## Li-Ta codoped zincblende GaN with 4.17% and 4.17% of the cations replaced, respectively, zero stress, one Ga44Li2Ta2N48 special quasirandom structure (SQS)
r²SCAN+rVV10 results
volume per cation site: 22.89 Å³

## 4H-silicon carbide, F–F defect pair (F(C)–F(i)), quasi-cubic C site, spin moment 1 μB in charge state +1 and 0 μB in charge state 0
HISS results
remark: such barriers missed their lab check, and real ones can be far lower
classical capture barrier from the configuration-coordinate curves (electron capture at charge +1): 0.15 eV
Marcus capture barrier (electron capture at charge +1): 0.13 eV

## low-density a-InGaZnO4 (ρ = 5.24 g/cm³), hydroxyl's O at interstitial H (charge +1)
LAK ΔSCF on r²SCAN geometries results
remark: a learned potential made the glass; some sites aren't minima in HSE06; some sites include a lasting rearrangement of the glass
scatter (1σ) of the core-level O 1s binding-energy shift (over 36 sites): 0.47 eV

## amorphous In-Ga-Zn-O (In:Ga:Zn = 1:1:4), O atom (of those within 4 Å) whose 1s level changes most at an O vacancy holding two H (charge 0)
HSE06 on r²SCAN geometries results
remark: such values missed their lab check; a learned potential made the glass; some sites include a lasting rearrangement of the glass
size of the quadrupole coupling C_Q of ¹⁷O (mean over 6 sites): 2.58 MHz
size of the quadrupole coupling C_Q of ¹⁷O (lowest of 6 sites): 2.05 MHz
size of the quadrupole coupling C_Q of ¹⁷O (highest of 6 sites): 3.33 MHz
scatter (1σ) of the size of the quadrupole coupling C_Q of ¹⁷O (over 6 sites): 0.48 MHz

## wurtzite-phase Ga0.67Sc0.33N (0001) layer between two grounded Re (0001) contacts, 8 cation layers thick, ordered alloy with zigzag minority-cation chains, hcp Re strained to match the film, single domain
RPBE on r²SCAN+rVV10 geometries results
remark: not checked against measurements; an interface reacted
out-of-plane electric field in the film (negative if it opposes the polarization): 0.8 MV/cm

## In2O3 in the amorphous state, O atom (bonded to 4 In; 3.54 Å from the defect) at an O vacancy (charge 0; the missing O was bonded to 3 In; nearest metals In at 1.9 Å, In at 2.0 Å, In at 2.3 Å, In at 2.5 Å and In at 3.4 Å)
HSE06 on r²SCAN geometries results
remark: such values missed their lab check; a learned potential made the glass; it may ionize in a larger cell; includes a lasting rearrangement of the glass
quadrupole coupling C_Q of ¹⁷O: 2.64 MHz

## cubic ordered AlSb0.75As0.25 [P-43m], P dopant on a Sb site (PSb), atomically ordered alloy, each species in equilibrium with its pure elemental phase
r²SCAN+rVV10 with HSE06 band edges results
remark: not checked against measurements
formation energy with Fermi level in mid gap: -0.71 eV
most stable charge with Fermi level in mid gap: 0.00 e

## Si(100)-(2×1):H, one H per surface dimer atom, reaction Si-H* + FeCp2 → Si-Fe(C5H5)* + CpH (ligand exchange on a hydrogen-ended surface), surface cell area 1.18 nm²
HSE06-D3(BJ)//r²SCAN+rVV10 with a ωB97M-V cluster correction results
remark: not checked against measurements; a spin crossing wasn't calculated
activation barrier (from the adsorbed state): 2.36 eV
transition-state energy (relative to the separated reactants): 1.77 eV
reverse barrier (largest rise from a minimum to a saddle): 0.21 eV

## amorphous In-Ga-Zn oxide (In:Ga:Zn = 5:1:3), O atom (bonded to 3 In and 1 Zn; 3.85 Å from the defect) at interstitial H (charge +1; as a hydroxyl; nearest metals Zn at 2.4 Å, Zn at 2.5 Å, Zn at 2.5 Å, In at 2.6 Å and In at 2.7 Å)
r²SCAN results
remark: such values missed their lab check; a learned potential made the glass; the structure isn't a minimum in HSE06; includes a lasting rearrangement of the glass
quadrupole coupling C_Q of ¹⁷O: -2.76 MHz
field-gradient asymmetry η: 0.48

## gas-phase ligand exchange GeH4 + Al(N(CH3)2)3 → GeH3N(CH3)2 + AlH(N(CH3)2)2
ωB97M-V//ωB97X-D3(BJ) results
remark: not checked against measurements
reaction enthalpy at 298 K: 78.0 kJ/mol
Gibbs energy of reaction at 100 °C and 1 bar: 61.2 kJ/mol
Gibbs energy of reaction at 200 °C and 1 bar: 56.2 kJ/mol
Gibbs energy of reaction at 300 °C and 1 bar: 51.1 kJ/mol
Gibbs energy of reaction at 400 °C and 1 bar: 45.9 kJ/mol

## HfCp(NMe2)3 adsorbed on aminated monoclinic HfO2(001), with 3.8 bridging NH2 and 3.8 bridging OH per nm², molecular adsorption, coverage 0.95 nm⁻²
HSE06-D3//r²SCAN+rVV10 results
remark: not checked against measurements; the surface is metastable, as it has a lower form
adsorption energy (negative if bound): -1.29 eV

## Hf0.75Zr0.25O2:Ti (Pca2₁, Ti on 3.12% of cation sites), zero stress, one Hf23Zr8TiO64 special quasirandom structure (SQS)
r²SCAN results
remark: not checked against measurements
calculated band gap (counting any defect levels): 3.37 eV

## H diffusion along the bcc Mo Σ3[1-10](112) STGB
r²SCAN results
remark: this method missed its lab check
energy of the substitutional H above the most stable state of H there: 2.21 eV
energy of the interstitial H above the most stable state of H there: 0.00 eV

## α-cristobalite SiO2(101) slab with single (Q3) silanols at a coverage of 4.9 nm⁻², C atom (in C4H11GaN2; bonded to 3 H and N; one of 3 alike) of the adsorbed product of the step O-Ga(NMe2)2* + H → O-Ga(NMe2)(NMeCH2)* + H2 (earlier: Ga(NMe2)3 monomer binds at O-H and loses NMe2 as HNMe2), θ = 0.61 nm⁻²
HSE06 ΔSCF on r²SCAN+rVV10 geometries results
remark: its lab check passed, but had no case like this; the product may have lower forms
core-level C 1s binding energy (from the vacuum level of the adsorbate-free surface, calibrated to one measured line): 291.50 eV

## coherent epitaxial film of Al0.25Ga0.75As on the (001) surface of GaAs, Al atom (bonded to 1 Ga at 2.39 Å and 3 As at 2.46 to 2.47 Å; bonded to the added Ga; 3.5 Å into the Al0.25Ga0.75As from the interface) at Ga on As's site (charge -2; 5.0 Å into the Al0.25Ga0.75As from the interface) in a stack
PBEsol ΔSCF on HSE06 geometries results
remark: atoms' shifts narrowly missed their lab check; one small model of the interface; the alloy is an ordered stand-in; the frozen core made Al's shifts 12% off in test molecules
core-level Al 2p binding-energy shift (relative to the same atom without the defect): -1.13 eV
initial-state part of the Al 2p shift (relative to the same atom without the defect): -1.09 eV
final-state (screening) part of the Al 2p shift (relative to the same atom without the defect): -0.04 eV

## fluorite calcium fluoride, Cr in an interstitial position (Cr(i))
HSE06 results
remark: a lower state may be missing; this method missed its lab check on levels
emission width at 300 K (hole capture at charge +1): 0.89 eV

## monoclinic gallium oxide, Ca–vacancy defect pair (CaGa–VO), lowest-energy structure taken separately for each charge
HSE06 results
remark: the supercell may bias an open shell's anisotropy; not checked against measurements
slope of the formation energy with tensile biaxial strain in the (001) plane (charge +2, Fermi level at the valence band top): -86 meV/%
slope of the formation energy with tensile strain under uniaxial stress along [100] (charge +2, Fermi level at the valence band top): 33 meV/%

## bare InN(0001)-2×2 surface with In adatoms, reaction CH4(g) → CH3* + H* (dissociative adsorption; CH3 goes to the In rest atom and H to the In adatom) at an adatom and the nearest rest atom (bare In and bare In), surface cell area 1.30 nm²
rev-vdW-DF2//r²SCAN+rVV10 results
remark: r2SCAN+rVV10 missed its lab check on barriers; its electronic state is in doubt; the path was followed in a higher electronic state
transition-state energy (relative to the separated reactants): 1.50 eV
reverse barrier: 1.66 eV

## a free-standing (101) film of 6 cation layers cut from tetragonal (P42/nmc) HfO2, indexed on a 3.6 × 3.6 × 5.2 Å cell, with 2 H2O taken up on each face, doped with 2 La for Hf and 1 O vacancy per 45 Å² cell, dopants in the middle layers
r²SCAN+rVV10 results
remark: not checked against measurements; the doped film is only metastable
mean effective coordination number of La: 7.7
mean bond length of La: 2.436 Å
mean Bader charge of La: 2.16 e
shortest distance from La to La: 3.81 Å
shortest distance from La to O vacancy: 4.05 Å
mean change in the bond vectors far from the dopants: 0.12 Å

## InSb (F-43m) with Mg on 3.12% of the In sites (4.5×10²⁰ cm⁻³), periodic array of neutral dopants, at the undoped r2SCAN+rVV10 lattice, no spin-orbit coupling
LAK on r²SCAN geometries results
remark: not checked against measurements
calculated band gap of the undoped host: 0.346 eV

## amorphous In-Ga oxide (In:Ga = 2:1), O atom (of a hydroxyl; neighbours In at 2.13 Å (which has 5 O), In at 2.14 Å (6 O); H at 0.977 Å; 0.98 Å from the defect) at interstitial H (charge +1; as a hydroxyl; nearest metals In at 2.6 Å, In at 2.8 Å, In at 2.8 Å, Ga at 3.3 Å and In at 3.6 Å), 1 eV broadening, energy scale calibrated to ZnO's measured peak
r²SCAN with a full core hole results
remark: such values missed their lab check; a learned potential made the glass
peak energy of the O K-edge absorption (5th of 5 peaks): 547.2 eV

## Cl-covered Ta(110) (4.9 Cl atoms per nm² on the terrace), etch step *TaOCl2 + *Cl → TaOCl3(g) (the Ta is an adatom, and takes Cl from the terrace), surface unit cell of 1.23 nm²
RPBE//r²SCAN+rVV10 results
remark: not checked against measurements; a higher saddle may lie on the way
activation barrier: 0.57 eV
reverse barrier (from the adsorbed products): 0.15 eV
overall barrier (largest rise from any state to a later one, desorption included): 1.97 eV

## bare GaN (10-10) substrate, C atom (bonded to H and 2 C; C-C 1.39 Å) of intact adsorbed pyridine, θ = 1.01 nm⁻²
PBEsol ΔSCF on r²SCAN+rVV10 geometries results
remark: not checked against measurements; less sure, as electrons probably drifted into a level that the hole pulls down
core-level C 1s binding-energy shift (relative to C bonded to H and 2 C in gaseous pyridine, 1.39 and 1.39 Å from its heavy neighbours): 0.16 eV

## hexagonal WC (tungsten carbide) [P-6m2], F(i) migration, F kicks out C and occupies its site en route, parallel to [001], the direction of fastest transport
r²SCAN + harmonic transition-state theory results
remark: not checked against measurements; a lower path may have been missed; most of the impurity would be trapped at vacancies, so a measured diffusivity would be lower
log10 of the diffusivity in m²/s (100 °C): -54.4
log10 of the diffusivity in m²/s (400 °C): -32.6
log10 of the diffusivity in m²/s (800 °C): -22.4
activation energy of diffusion (Arrhenius slope at 400 °C): 3.63 eV
log10 of the diffusion prefactor D0 in m²/s (400 °C): -5.4

## a-Al2O3/a-In3GaZn2O8 stack, O vacancy (charge 0; 3.3 Å into the amorphous Al2O3 from the interface; nearest its centre are Al at 1.8 Å, Al at 1.8 Å and Al at 1.9 Å) in a stack
PBEsol on HSE06 geometries results
remark: atoms' shifts narrowly missed their lab check; one small model of the interface
initial-state Al 2p binding-energy shift caused by the defect (mean over 2 atoms 1.8 Å from the defect's centre): 0.18 eV
initial-state Al 2p binding-energy shift caused by the defect (one atom 1.9 Å from the defect's centre): 0.06 eV
initial-state Al 2p binding-energy shift caused by the defect (one atom 2.1 Å from the defect's centre): 0.04 eV
initial-state O 1s binding-energy shift caused by the defect (one atom 2.5 Å from the defect's centre, the lower in value of 2 sorts there): 0.28 eV
initial-state O 1s binding-energy shift caused by the defect (one atom 2.5 Å from the defect's centre, the higher in value of 2 sorts there): 0.35 eV
initial-state O 1s binding-energy shift caused by the defect (mean over 2 atoms 2.6 Å from the defect's centre): 0.24 eV

## antipolar orthorhombic (Pbca) ZrO2 with Sr on 3.12% of the cation sites and Mo on 3.12% of the cation sites, stress-free, one quasi-random Zr30SrMoO64 cell
r²SCAN results
remark: not checked against measurements
energy relative to the polar Pca21 phase: -9.7 meV per formula unit

## amorphous-phase Co50W50, quenched from the melt, FM start, no thermal vibrations
LDA + Kubo-Greenwood on PBEsol geometries results
remark: the same calculation in PBEsol missed its lab check on glasses; a learned potential made the glass
residual resistivity of one spin channel alone (spin parallel to the starting moments): 240 μΩ cm
residual resistivity of one spin channel alone (spin antiparallel to the starting moments): 240 μΩ cm

## wurtzite ZnO with S on 8.33% of the anion sites, stress-free, Zn48O44S4 cell, uniform polarization reversal through the layered hexagonal structure
r²SCAN+rVV10 results
volume per cation site (at the transition state): 23.62 Å³
c/a ratio (at the transition state): 1.335
calculated band gap (at the transition state): 1.43 eV

## amorphous In-Ga-Zn oxide (In:Ga:Zn = 2:1:1), Ga atom (with a share of the trapped electrons; neighbours O at 1.85, 1.87 and 1.90 Å; nearest metal In at 2.80 Å; 1.52 Å from the defect) at an O vacancy with one H 2.1 Å away (charge -1; as H on metal; the missing O was bonded to 2 In and 1 Ga; the metals nearest to the vacant site are Ga at 1.5 Å, In at 1.7 Å, In at 2.3 Å, Ga at 3.8 Å and In at 3.9 Å)
r²SCAN ΔSCF results
remark: not checked against measurements; a learned potential made the glass; metals trap two of the electrons, and in HSE06 such forms are almost never as stable as charge +1; without the cell's charged background, about 0.2 eV higher per unit of positive charge
core-level Ga 2p binding-energy shift (relative to its element's mean in the defect-free film): -0.29 eV

## Ru substituting for Co at the coincidence interface of Si-terminated CoSi2(111) with Si-terminated 3C-SiC(111), A = 1.10 nm² per solute, coincidence lattice of 9:13 surface meshes, azimuthal rotation 13.9°, SiC strained by 1.5% and 1.5%
RPBE results
remark: not checked against measurements; an idealized interface, with no sites tried inside the SiC
segregation energy from a substitutional site in bulk CoSi2 (negative if bound) (most stable site): -0.69 eV

## cubic Y2O3 [Ia-3], interstitial O, net spin 1 μB at charge -1 and 0 μB at charge -2
HISS results
remark: one charge is never the lowest (negative U)
mass-weighted displacement ΔQ between the charge states (-1/-2): 3.22 amu^½ Å
largest displacement of an atom between the charge states (-1/-2): 0.16 Å

## reaction Ni(tmeda)Cl* + Al(CH3)2Cl2* → Ni(tmeda)(CH3)Cl* + Al(CH3)Cl2* on Al-terminated NiAl(100), tmeda: tetramethylethylenediamine
RPBE//rev-vdW-DF2 results
activation barrier from the separately adsorbed reactants: 2.20 eV